At the HSE06 level, tetragonal Ag6GeO8S (I41/amd) (+3% [100]/[001] shear strain) shows a calculated Eg^dir of 0.792 eV.
At the TASK level, orthorhombic GaNaSTe (Ima2) (pressure: 4.5 GPa) shows an electron effective mass m* of 0.32 m0.
According to LDA, tetragonal Co2MoNi (I-4m2) has a near-Fermi-level density of states (DOS, window half-width ≈ 0.2 eV) of 1.312 states/eV per atom, a ⟨vF⟩ of 1.847 10⁵ m/s, an electron spin polarization in an energy window around EF of -37.01 % and a maximum local spin moment of 0.611 Bohr magnetons.
According to HSE06, cubic Ag3Sn (Fm-3m) has a calculated energy gap of 0.00 eV. In the lab, Ag3Sn (Pmmn) shows a band gap of 0 eV (a metal, no gap).
According to HSE06, tetragonal Cl4FK2Mn (P4/mmm) has a net magnetization of 0.50 Bohr magnetons per atom.
At the TPSS level, monoclinic GaMg (C2/m) shows a near-Fermi-level density of states (DOS, window half-width ≈ 0.2 eV) of 0.369 states/eV per atom and a ⟨vF⟩ of 10.65 10⁵ m/s.
At the r2SCAN+rVV10 level, triclinic Mn2S8TiV (P-1) (P-1 chemical order, 67% hetero-pairs) shows a net magnetization of 0.58 Bohr magnetons per atom.
According to MS1, Lu2S3 (R-3m) has an electron effective mass m* of 0.61 m0.